Formula  Symmetry  Functional  ΔE_f [eV per atom]
Ta₂Mo₈AlNi  P-1  DFT-HSE06  0.0
Pb₂SnSiP₄  I-4  MS0  0.1